First-principles data

Q: What does r²SCAN give for α-SrAl$_2$O$_4$?
A: The heat of formation is -3.32 eV atom⁻¹.
In experiments on it, the formation enthalpy is -3.4654 eV/atom (298 K).

Q: What does r²SCAN give for Ca2PtHfSi2O10 (P-1)?
A: The heat of formation is -2.84 eV atom⁻¹.

Q: What does r²SCAN give for cubic Hf$_3$N$_4$ (I$\bar{4}$3d)?
A: The heat of formation is -1.82 eV atom⁻¹.

Q: What does HSEsol give for LiCd$_5$InS$_7$ (Pm)?
A: The heat of formation is -0.80 eV atom⁻¹.

Task: estimate the r²SCAN result for Y$_2$Zn (Pnma).
Answer: heat of formation -0.27 eV atom⁻¹

Task: estimate the r2SCAN+rVV10 result for cubic perovskite NaMoO$_3$.
Answer: heat of formation -2.22 eV atom⁻¹

Q: What does r2SCAN+U give for BaBi4Ti4O15 (Cmc21)?
A: The heat of formation is -2.54 eV atom⁻¹.

Q: What does r2SCAN+rVV10 give for Cs$_3$TaS$_4$ (Pnma)?
A: The heat of formation is -1.55 eV atom⁻¹.

Task: estimate the r²SCAN result for Ti$_{20}$Ga$_9$Sn$_6$ (P6$_3$/mcm).
Answer: heat of formation -0.47 eV atom⁻¹

Task: estimate the r²SCAN result for B$_{10}$O$_9$N$_4$ (P$\bar{6}$2m).
Answer: heat of formation -2.12 eV atom⁻¹

Q: What does r2SCAN+rVV10 give for Lu$_5$Tl$_4$B$_8$ (R$\bar{3}$m)?
A: The heat of formation is -0.57 eV atom⁻¹.

Q: What does r2SCAN+rVV10 give for TlCl (Cmcm)?
A: The heat of formation is -1.20 eV atom⁻¹.
Measurements on TlCl (Pm-3m) find a formation enthalpy of -204.1 kJ/mol (298 K).

Q: What does r²SCAN give for LiLaPd$_6$B (F$\bar{4}$3m)?
A: The heat of formation is -0.62 eV atom⁻¹.

Task: estimate the r2SCAN+U result for ZnW$_2$O$_6$ (Pmn2$_1$).
Answer: heat of formation -1.94 eV atom⁻¹

Q: What does GGA-PBEsol give for YZrNi$_2$ (Amm2)?
A: The heat of formation is -0.40 eV atom⁻¹.

Q: What does r2SCAN+rVV10 give for NbW$_2$Se$_2$S$_3$Cl (Pm)?
A: The heat of formation is -0.99 eV atom⁻¹.

Task: estimate the r2SCAN+rVV10 result for K2TiO3 (Cmcm).
Answer: heat of formation -2.71 eV atom⁻¹
In experiments on it, the formation enthalpy is -1610 kJ/mol, or -2.781 eV/atom.

Q: What does r²SCAN give for LiRh3Cu4In8 (Pm-3m)?
A: The heat of formation is -0.20 eV atom⁻¹.

Task: estimate the r²SCAN result for Ca$_6$Nb$_{21}$C$_{26}$ (Fm$\bar{3}$m).
Answer: heat of formation -0.43 eV atom⁻¹

Task: estimate the r²SCAN result for Ti$_4$Co$_4$SnSb$_3$H (Cm).
Answer: heat of formation -0.51 eV atom⁻¹

Task: estimate the r2SCAN+rVV10 result for Rb12K12AgO6Cl11 (C2).
Answer: heat of formation -1.68 eV atom⁻¹

Q: What does r²SCAN give for LaNdO$_3$ (R3c)?
A: The heat of formation is -3.60 eV atom⁻¹.

Q: What does r²SCAN give for CsBaAu$_3$ (Pmmn)?
A: The heat of formation is -0.55 eV atom⁻¹.

Task: estimate the r²SCAN result for TlTaF$_6$ (R$\bar{3}$).
Answer: heat of formation -3.21 eV atom⁻¹